compound, observed, method, enthalpy of formation [eV/atom]
alpha-sodium aluminate, NaAlO2 (Pna21): formation enthalpy = -1137.3 kJ/mol (298 K), DFT (PBEsol), -2.59